According to a collision-limit estimate on ωB97M-V//PBE0-D3(BJ), the gas-phase reaction Ga(thd) → Ga + thd (thd: 2,2,6,6-tetramethyl-3,5-heptanedionato) (remark: not checked against measurements) has a log10 of an upper bound on the high-pressure rate constant in s⁻¹ (200 °C) of -28.9, a log10 of an upper bound on the high-pressure rate constant in s⁻¹ (300 °C) of -20.7 and a log10 of an upper bound on the high-pressure rate constant in s⁻¹ (400 °C) of -14.9.
At the a collision-limit estimate on ωB97M(2)//PBE0-D3(BJ) level, the gas-phase reaction B(CF3)Cl2 → BCl2 + CF3 (remark: not checked against measurements) shows a log10 of an upper bound on the high-pressure rate constant in s⁻¹ (200 °C) of -28.0, a log10 of an upper bound on the high-pressure rate constant in s⁻¹ (300 °C) of -19.9 and a log10 of an upper bound on the high-pressure rate constant in s⁻¹ (400 °C) of -14.2.
At the a collision-limit estimate on r2SCAN-D4//PBE0-D3(BJ) level, the gas-phase reaction SnCl3(SMe) → SnCl3 + SMe (remark: not checked against measurements) shows a log10 of an upper bound on the high-pressure rate constant in s⁻¹ (200 °C) of -9.1, a log10 of an upper bound on the high-pressure rate constant in s⁻¹ (300 °C) of -4.3 and a log10 of an upper bound on the high-pressure rate constant in s⁻¹ (400 °C) of -0.9.
At the a collision-limit estimate on PBE0-D3(BJ) level, the gas-phase reaction ZrCp(NMe2)3 → ZrCp(NMe2)2 + NMe2 (remark: not checked against measurements) shows a log10 of an upper bound on the high-pressure rate constant in s⁻¹ (200 °C) of -16.5, a log10 of an upper bound on the high-pressure rate constant in s⁻¹ (300 °C) of -10.2 and a log10 of an upper bound on the high-pressure rate constant in s⁻¹ (400 °C) of -5.7.
According to a collision-limit estimate on r2SCAN-D4//PBE0-D3(BJ), the gas-phase reaction [Sr(OH)2]2 → 2 Sr(OH)2 (remark: not checked against measurements) has a log10 of an upper bound on the high-pressure rate constant in s⁻¹ (200 °C) of -9.8, a log10 of an upper bound on the high-pressure rate constant in s⁻¹ (300 °C) of -5.1 and a log10 of an upper bound on the high-pressure rate constant in s⁻¹ (400 °C) of -1.8.
At the a collision-limit estimate on PBE0-D3(BJ) level, the gas-phase reaction Co(CO)2(NO)(PH3) → Co(CO)2(NO) + PH3 (remark: not checked against measurements; the functionals disagree widely) shows a log10 of an upper bound on the high-pressure rate constant in s⁻¹ (200 °C) of 4.6, a log10 of an upper bound on the high-pressure rate constant in s⁻¹ (300 °C) of 7.0 and a log10 of an upper bound on the high-pressure rate constant in s⁻¹ (400 °C) of 8.6.
According to a collision-limit estimate on ωB97M-V//PBE0-D3(BJ), the gas-phase reaction AlMeCl2(AsH3) → AlMeCl2 + AsH3 (remark: not checked against measurements) has a log10 of an upper bound on the high-pressure rate constant in s⁻¹ (200 °C) of 12.1 and a log10 of an upper bound on the high-pressure rate constant in s⁻¹ (300 °C) of 12.9.
At the a collision-limit estimate on CCSD(T)//PBE0-D3(BJ) level, the gas-phase reaction Ag(dmamp) → Ag + dmamp (dmamp: 1-dimethylamino-2-methyl-2-propoxo) (remark: not checked against measurements; the program warned about an electronic state) shows a log10 of an upper bound on the high-pressure rate constant in s⁻¹ (200 °C) of -9.0, a log10 of an upper bound on the high-pressure rate constant in s⁻¹ (300 °C) of -4.4 and a log10 of an upper bound on the high-pressure rate constant in s⁻¹ (400 °C) of -1.2.